Calculated properties

Compound	Symmetry	Functional	Interband ε2 (0.5 eV)	Interband ε2 (0.75 eV)	Interband ε2 (1 eV)	Interband ε2 (1.25 eV)	Interband ε2 (1.5 eV)	Interband ε2 (2 eV)
SrPd2CuGa4	R-3m	r²SCAN	46	34	18	18	17	15